Simulation summary

At the HSE level, O at an interstitial site in a-InGaZnO4 (at a site where it rests at charge 0 as a peroxide ion, with O bonded to Ga at 1.99 Å, Zn at 2.06 Å, In at 2.30 Å, and O bonded to Zn at 1.99 Å, Zn at 2.20 Å) (remark: a learned potential made the glass; not checked against measurements, and a related check on crystals missed; a single hole may be bound too weakly; one site in one model) shows a defect correlation energy U_eff of -0.53 eV.

According to HISS, a Si dangling bond back-bonded to three C atoms near the SiO2/4H-SiC(11-20) interface (0.8 Å into the 4H-SiC from interface 2) (remark: one site in one model; the same calculation in HSE06 failed its lab check) has an effective electron correlation energy, U_eff, of the defect in charge state 0 of 1.45 eV.

According to TASK, Ge DB with Ge_2O backbonding near the Al2O3/Ge(001) interface (0.8 Å into the germanium from its upper (001) interface with Al2O3 (interface 1)) (remark: one site in one model; the same calculation in HSE06 failed its lab check on Si and SiC) has an effective electron correlation energy, U_eff, of the defect in charge state 0 of 0.53 eV.

According to HSE, a peroxo defect of charge +2 arising from hole self-trapping in noncrystalline In-Zn oxide (In:Zn molar ratio 1:3) (on atoms within a few Å of an O site at the top of the valence band, originally bonded to Zn at 1.96 Å, Zn at 2.03 Å, In at 2.17 Å, In at 2.18 Å) (remark: a learned potential made the glass; not checked against measurements, and a related check on crystals missed; a single hole may be bound too weakly; one site in one model; a lower form of another sort isn't counted) has a defect correlation energy U_eff of -0.81 eV.

According to HSE, H_i close to the Si(111)–SiO2 boundary (site in a-SiO2 at 0.1 Å from interface no. 2, coordinated by 2 Si in the +1 state and by 1 Si in the -1 state) (remark: one site in one model; this method missed its lab check) has an effective electron correlation energy, U_eff, of the defect in charge state 0 of -0.08 eV.

According to TASK, nitrogen vacancy near the Al2O3/GaN(0001) interface (0.9 Å deep in GaN from interface 2, the N-polar (000-1) face of GaN in contact with Al2O3, coordinated by 1 Al and 3 Ga) (remark: one site in one model; not converged with the cell's size; the same calculation in HSE06 missed its lab check) has an effective electron correlation energy, U_eff, of the defect in charge state +2 of -0.16 eV.

At the HISS level, N on O's site in amorphous In-Ga-Zn oxide (In:Ga:Zn = 3:1:1) (at an O site originally bonded to In at 2.12 Å, In at 2.24 Å, In at 2.34 Å, In at 2.37 Å) (remark: a learned potential made the glass; not checked against measurements, and a related check on crystals missed; a single hole may be bound too weakly; one site in one model; includes a lasting rearrangement of the glass) shows a defect correlation energy U_eff of -0.73 eV.

At the HSE level, interstitial hydrogen close to the interface between Al2O3 and Al0.25Ga0.75N(0001) (3.8 Å into amorphous Al2O3 from interface 1, Ga face (0001) of Al0.25Ga0.75N against Al2O3, bonded to 1 O at charge +1 and to 2 Al at charge -1) (remark: one site in one model; its depth differs with its charge; this method missed its lab check) shows an effective electron correlation energy, U_eff, of the defect in charge state 0 of -3.19 eV.

According to HISS, interstitial H near the interface of SiO2 on Si0.75Ge0.25(001) strained to Si (2.0 Å into the amorphous SiO2 from interface 2, bonded to 1 O at charge +1, bonded to 1 H at charge -1) (remark: one site in one model; the defect moves or rebonds away from this site; its depth differs with its charge; the same calculation in HSE06 missed its lab check) has an effective electron correlation energy, U_eff, of the defect in charge state 0 of 0.10 eV.